formula & symmetry & system & method & electron affinity [eV] \\
\hline
Cu3 In1 O2 & R-3m, rhombohedral & (0001) surface plane, 6.5 Å thick layer & DFT-PBEsol & 3.70 \\